Computed values

* ZrSiC2 (P63mc), -2.25% uniaxial strain along [0001]: r2SCAN+D3(BJ) (remark: doubtful) static ε$_r$ 17.3
* Ba$_3$ZrSn$_2$O$_9$ (No. 123), +2.4% biaxial (001) strain at constant perpendicular cell length: GGA-PBE (remark: doubtful) static ε$_r$ 54.5
* Cu$_2$InAlO$_4$ (No. 10): GGA-PBE (remark: doubtful) static ε$_r$ 9.8
* wurtzite zinc(II) oxide (No. 186), pressure: 5 GPa: GGA-PBE (remark: doubtful) static ε$_r$ 10.1 [experimental value: ZnO (wurtzite, P63mc) at ambient pressure: static permittivity = 8.5 (averaged)]
* MgCdTe$_2$ (No. 160): GGA-PBEsol (remark: doubtful) static ε$_r$ 9.6
* rubidium fluosilicate (Rb$_2$SiF$_6$) (No. 225), in the K$_2$SiF$_6$ lattice: GGA-PBEsol static ε$_r$ 4.3
* LiGaAsCl (I212121): GGA-PBE (remark: doubtful) static ε$_r$ 21.4
* Ca$_3$AsCl$_3$ (No. 221): GGA-PBEsol static ε$_r$ 10.7
* matlockite-type PbFBr: GGA-PBEsol static ε$_r$ 42.3
* InAlN$_2$ (No. 156), +1% uniaxial deformation along [0001]: GGA-PBEsol (remark: doubtful) static ε$_r$ 11.1
* α-quartz SiO2 (P3221), -1% biaxial strain in the (0001) plane: GGA-PBEsol static ε$_r$ 4.7 [experimental value: unstrained SiO2 (quartz, P3121): static permittivity = 4.6 (298 K, at 1 MHz)]
* thorium oxide selenide (ThOSe) (No. 129): GGA-PBEsol (remark: doubtful) static ε$_r$ 24.9
* YAuO$_2$ (No. 194), (0001) plane strained biaxially by -1.5%: GGA-PBE static ε$_r$ 11.7
* MgZn$_3$O$_4$ (No. 38), -3.6% [010] uniaxial strain, lateral dimensions fixed: GGA-PBEsol (remark: doubtful) static ε$_r$ 8.3
* rock-salt LiCl (Fm-3m), +3% biaxial strain in the (111) plane, other dimensions held: LDA static ε$_r$ 13.4 [experimental value: unstrained LiCl (NaCl type, Fm-3m): static permittivity = 11.05]
* HgF2 (Fm-3m), at 2.5 GPa: GGA-PBEsol (remark: doubtful) static ε$_r$ 10.6
* ZrO2 (P42/nmc), +3.6% uniaxial strain along [110]: LDA static ε$_r$ 60.2 [experimental value: unstrained ZrO2 (tetragonal, P42/nmc): static permittivity = 26 (ceramic, 298 K, at 100 kHz)]
* wurtzite GaN (P63mc), -2% uniaxial strain along [0001]: GGA-PBEsol static ε$_r$ 10.2 [experimental value: unstrained GaN (hexagonal, P63mc): static permittivity = 9 (298 K)]
* Na2CaOF2 (P4/mmm), +1% biaxial strain in the (001) plane: GGA-PBEsol static ε$_r$ 6.2
* MgZnO$_2$ (No. 166): GGA-PBE static ε$_r$ 18.2
* NaLiNb2O6 (R3): GGA-PBE static ε$_r$ 36.2
* zircon-type calcium chromate(VI), (001) plane strained biaxially by +1.5%: GGA-PBE static ε$_r$ 9.2
* Hf$_3$Ge$_3$N$_8$ (No. 44): GGA-PBEsol (remark: doubtful) static ε$_r$ 30.1
* TeO3 (R-3c): GGA-PBEsol (remark: doubtful) static ε$_r$ 14.2